Simulation summary

formula	case	theory	remark	result
clean Ru(0001) surface	reaction MoCl5 → MoCl4* + Cl* at a full inhibitor layer of 3-hexyne (bound by hexyne → C6H9* + ½ H2; 3.2 per nm²), 1.57 nm² surface unit cell	r2SCAN+rVV10	not checked against measurements; a product has no bond to the surface, and might desorb	adsorbed-product state energy with respect to the isolated reactants -1.94 eV
hydroxylated (101) surface of α-cristobalite SiO2, 4.9 OH nm⁻², all single silanols	reaction O-SiMe2(NMe2)* + MeOH → O-SiMe2(OMe)* + HNMe2 (co-reactant's ligand exchange; following O-H* + SiMe2(NMe2)2 → O-SiMe2(NMe2)* + HNMe2; the grafted Si is bonded to one O of the surface), surface cell area 1.63 nm²	HSE06-D3(BJ)//r2SCAN+rVV10	not checked against measurements; the by-product is still bonded	reaction energy ΔE, separated reactants → adsorbed products (before desorption) 0.43 eV